aqueous [GaF6]³⁻, octahedral, singlet by ωB97M-V/SMD//B3LYP-D4 with no outer waters => Wiberg bond order from Ga to F 0.43
aqueous [GaF(OH)(H2O)4]⁺, octahedral, singlet by ωB97M-V/SMD//B3LYP-D4 with no outer waters => Wiberg bond order from Ga to F 0.52, Wiberg bond order from Ga to hydroxide 0.66, lowest Wiberg bond order from Ga to water 0.33, highest Wiberg bond order from Ga to water 0.34